{"compound": "cubic BP", "space_group": "F-43m", "method": "dielectric-dependent hybrid r2SCAN", "computed electronic band gap [eV]": 2.0, "observed": "band gap = 2.0 eV (adamantine, 300 K)"}
{"compound": "SiC", "space_group": "P63mc (6H)", "method": "dielectric-dependent hybrid r2SCAN", "computed electronic band gap [eV]": 3.3}
{"compound": "hexagonal AlN", "space_group": "P63mc", "method": "dielectric-dependent hybrid r2SCAN", "computed electronic band gap [eV]": 6.7, "observed": "AlN (wurtzite, P63mc): band gap = 6.2 eV (298 K)"}